Calculated properties

gold silver indium antimonide Au2AgInSb (P3m1), (11-20)-oriented surface, 4.3 Å thin film
functional: r2SCAN
mean NN distance: 2.717 Å
extent of the slab's atomic coordinates along the surface normal: 3.611 Å
minimum atomic pair distance r_min: 2.701 Å

(10-10) Y3As2Bi surface (P-3m1), 3.6 Å thin film
functional: r2SCAN
mean NN distance: 2.707 Å
extent of the slab's atomic coordinates along the surface normal: 3.345 Å
minimum atomic pair distance r_min: 2.598 Å

(100) D022 vanadium trialuminide surface, 3.7 Å thin film
functional: PBEsol
mean NN distance: 2.632 Å
extent of the slab's atomic coordinates along the surface normal: 1.917 Å
minimum atomic pair distance r_min: 2.582 Å

(110) intermetallic MnFe5Ni4 surface (P4mm), 5.2 Å thin film
functional: PBEsol
mean NN distance: 2.428 Å
extent of the slab's atomic coordinates along the surface normal: 4.090 Å
minimum atomic pair distance r_min: 2.386 Å

cesium lanthanum telluride CsLaTe2 (R-3m), (11-20)-oriented surface, 4.7 Å thin film
functional: HSE06
mean NN distance: 3.276 Å
extent of the slab's atomic coordinates along the surface normal: 2.883 Å
minimum atomic pair distance r_min: 3.074 Å

SrAg2GeS4 (I222), (001) surface, 11.4 Å film
functional: HSE06
mean NN distance: 2.416 Å
extent of the slab's atomic coordinates along the surface normal: 10.41 Å
minimum atomic pair distance r_min: 2.217 Å

PtTeCl2 (P-1), sheet, 1 layer
functional: r²SCAN+rVV10
mean NN distance: 2.444 Å
thickness between the outermost atoms: 6.444 Å
a-axis length: 3.985 Å
unit-cell edge length b: 6.717 Å

CaTiF6 (C2/m), (100) surface, 4.1 Å film
functional: HSE06
mean NN distance: 1.910 Å
extent of the slab's atomic coordinates along the surface normal: 3.592 Å
minimum atomic pair distance r_min: 1.796 Å

intermetallic CoAuSn4, slab model of the (10-10) surface, around 8 Å thick, {211} surface in the parent cubic setting, substitutional In on the outermost Sn sites
functional: PBEsol
mean NN distance: 2.607 Å
thickness between the outermost atoms: 6.854 Å
substituent–host NN distance in the slab: 2.662 Å

Hf5RuRh4 (P4/mmm), (110) surface, 4.6 Å film
functional: r2SCAN
mean NN distance: 2.611 Å
extent of the slab's atomic coordinates along the surface normal: 2.340 Å
minimum atomic pair distance r_min: 2.604 Å

Ba5Ca, (10-10) film, about 13 Å thick ({11-20} on the underlying hexagonal axes), with La for the outermost Ba
functional: PBEsol
mean NN distance: 3.479 Å
thickness between the outermost atoms: 9.229 Å
substituent–host NN distance in the slab: 3.415 Å

(110) ordered CuS0.5Te0.5 surface (I-42d), 3.9 Å thin film
functional: r2SCAN
mean NN distance: 2.243 Å
extent of the slab's atomic coordinates along the surface normal: 2.579 Å
minimum atomic pair distance r_min: 2.163 Å